First-principles data

HSE06 ΔSCF on r2SCAN+rVV10 geometries run on bare (001) surface of monoclinic HfO2, F atom (bonded to S; one of 5 alike) of intact adsorbed SF6, surface coverage 0.95 nm⁻² (remark: not checked against measurements; the surface is metastable, as it has a lower form; less sure, as electrons probably drifted into a level that the hole pulls down) finished: F 1s binding energy minus that of F bonded to S in gaseous SF6 = -0.25 eV
HISS run on alpha-quartz SiO2 [P3221], Sn on Si's site next to interstitial H, net spin 0 μB at charge +1 and 1 μB at charge 0 (remark: one vibration describes it poorly; such barriers missed their lab check, and real ones can be far lower) finished: height of the crossing point above the initial-state minimum in the configuration coordinate diagram, hole capture at q = 0 = 2.08 eV, E_b (Marcus), hole capture, q = 0 = 0.91 eV
r2SCAN+rVV10//rev-vdW-DF2 run on NH2NH on the (321) surface of molybdenum precovered with 10.8 fluorine atoms per nm², periodic surface cell of 1.11 square nanometres (remark: the same calculation in rev-vdW-DF2 missed its lab check on clean surfaces) finished: formation energy (reference species: NH3(g), H2(g)) = 0.50 eV, E_ads − E_ads(clean surface), positive if weaker = 0.85 eV
r2SCAN on HSE06 geometries run on diamond cubic Si [Fd-3m], Bi on Si's site next to Te on Si's site, charge 0, spin 1/2, about C3v symmetry, nucleus: Si with 4 Si at 2.35 to 2.36 Å, 5.72 Å from the atom with the most spin, mean of 6 alike (remark: probably depends on the cell's size; the isotropic part lacks core polarization) finished: isotropic hyperfine constant a(²⁹Si) = -20.7 MHz, anisotropic HF interaction constant b for ²⁹Si (defined by A∥ = a + 2b) = -0.35 MHz
r2SCAN+rVV10 run on hydroxylated α-Al2O3(1-102) substrate with 4.1 × 10¹⁴ terminal and 4.1 × 10¹⁴ bridging OH groups per cm², surface O atom (bonded to H and Al, and to Si of the adsorbate; donating an H bond to Cl; 0.2 Å above the adsorbate-free surface's top heavy atom) beside reacted SiCl4 (split into Cl3Si (on O) and Cl (on Al)), surface coverage 0.82 nm⁻² (remark: other products may be lower) finished: bonded O–H distance = 1.07 Å, bonded O–Al distance = 1.96 Å, O–Si bond length to the adsorbate = 1.63 Å, d(H···Cl) of the donated H-bond = 1.73 Å